First-principles data

Crystal; Case; Functional; Density of states N(E) averaged over approximately EF ± 0.2 eV [states/eV per atom]; Energy difference ΔE with respect to the unstrained lattice [meV atom⁻¹]; Average in-plane stress (tensile positive) [GPa]
cubic Laves phase Ir2Y; (001)-plane biaxial strain: -0.5%; r²SCAN; 0.558; 0.861; -1.519